## PdF2-type NiF2 (space group Pa-3), spins tetrahedral
GGA-PBEsol results
total magnetic moment per atom: 0.00 Bohr magnetons per atom